Simulation summary

Compound & System & Theory & Remark & Result \\
\hline
Ta-substituted anatase TiO2 (I41/amd) ([Ta] = 1.8×10²¹ cm⁻³, 6.25% of Ti sites) & periodic array of neutral dopants, at the undoped r2SCAN lattice, no spin-orbit coupling & HSE06 on r²SCAN geometries & not checked against measurements & Fermi level position with respect to the conduction band edge (E_F − E_c) 0.550 eV \\
GaSb (F-43m) at a substitutional Te doping level of 5.5×10²⁰ cm⁻³ (Sb-site dopant fraction x = 3.12%) & periodic array of neutral dopants, at the undoped r2SCAN+rVV10 lattice, no spin-orbit coupling & LAK on r²SCAN geometries & not checked against measurements; the sampled k-points may miss some valleys & Fermi level position with respect to the conduction band edge (E_F − E_c) 0.455 eV \\
As-substituted ZnO (P63mc, Zn-site dopant fraction 2.78%, dopant concentration 1.2×10²¹ cm⁻³) & periodic array of neutral dopants, at the undoped r2SCAN lattice, site symmetry m, no spin-orbit coupling & LAK on r²SCAN geometries & not checked against measurements; another form is close in energy, and other methods may prefer it & Fermi level position with respect to the conduction band edge (E_F − E_c) 0.963 eV \\
anatase TiO2 (I41/amd) doped with Sb on 3.12% of the Ti sites (9.1×10²⁰ cm⁻³) & periodic array of neutral dopants, at the undoped r2SCAN lattice, no spin-orbit coupling & TASK on r²SCAN geometries & not checked against measurements & Fermi level position with respect to the conduction band edge (E_F − E_c) 0.295 eV \\
c-SrTiO3:Y (Pm-3m) with Y_Sr on 12.5% of Sr sites, 2.1×10²¹ cm⁻³ & periodic array of neutral dopants, at the undoped r2SCAN lattice, no spin-orbit coupling & TASK on r²SCAN geometries & not checked against measurements; forms that distort the whole host were lower & Fermi level relative to the conduction band minimum in the rigid-band model of the undoped host with the same number of electrons 0.203 eV; electronic density of states at E_F from the undoped band structure, rigidly filled with the same number of conduction electrons 1.7e+22 per eV per cm³ \\
α-Ga2O3 (R-3c) with 1.56 % of the Ga atoms substituted by Sn, i.e. 6.5×10²⁰ Sn per cm³ & periodic array of neutral dopants, at the undoped r2SCAN lattice, no spin-orbit coupling & LAK on r²SCAN geometries & not checked against measurements & Fermi level relative to the conduction band minimum of the undoped host at the same electron concentration with a jellium background 0.865 eV \\
fluorine-doped Ga2O3 in the α (R-3c) phase (F on 2.08% of O sites, 1.3×10²¹ F atoms per cm³) & periodic array of neutral dopants, at the undoped r2SCAN lattice, no spin-orbit coupling & TASK on r²SCAN geometries & not checked against measurements & Fermi level relative to the conduction band minimum of the undoped host at the same electron concentration with a jellium background 1.214 eV \\
GaP (F-43m) at a substitutional Te doping level of 3.9×10²⁰ cm⁻³ (P-site dopant fraction x = 1.56%) & periodic array of neutral dopants, at the undoped r2SCAN lattice, no spin-orbit coupling & TASK on r²SCAN geometries & not checked against measurements & Fermi level relative to the conduction band minimum in the rigid-band model of the undoped host with the same number of electrons 0.146 eV; electronic density of states at E_F from the undoped band structure, rigidly filled with the same number of conduction electrons 4.2e+21 per eV per cm³ \\